{"compound": "Cu2ZrSn", "space_group": "P6_3/mmc, no. 194", "method": "r²SCAN", "incompressibility [GPa]": 128}
{"compound": "ordered Ga0.5Al0.5", "space_group": "C2/m, no. 12", "method": "r²SCAN", "incompressibility [GPa]": 74}
{"compound": "Mg3Au2In", "space_group": "P4/mmm, no. 123", "method": "r²SCAN", "incompressibility [GPa]": 66}
{"compound": "Pd12AuB4", "space_group": "Im-3, no. 204", "method": "r²SCAN", "incompressibility [GPa]": 164}
{"compound": "Zr2CoSn2", "space_group": "C2/m", "method": "r²SCAN", "incompressibility [GPa]": 113}
{"compound": "Y(SeO4)F", "space_group": "C2/m, no. 12", "method": "r²SCAN", "incompressibility [GPa]": 75}
{"compound": "Sc4Pt2AgAu", "space_group": "R-3m, no. 166", "method": "r²SCAN", "incompressibility [GPa]": 126}
{"compound": "YSc4Al2", "space_group": "R-3m, no. 166", "method": "r²SCAN", "incompressibility [GPa]": 66}
{"compound": "Ba4Ir2O9", "space_group": "P-3m1, no. 164", "method": "r²SCAN", "incompressibility [GPa]": 93}
{"compound": "Mn2CuAl3", "space_group": "Cmmm, no. 65", "method": "r²SCAN", "incompressibility [GPa]": 109}
{"compound": "PuOs2", "space_group": "P63/mmc", "method": "r²SCAN", "incompressibility [GPa]": 220}
{"compound": "NbAuZnGa", "space_group": "Pmmm, no. 47", "method": "r²SCAN", "incompressibility [GPa]": 152}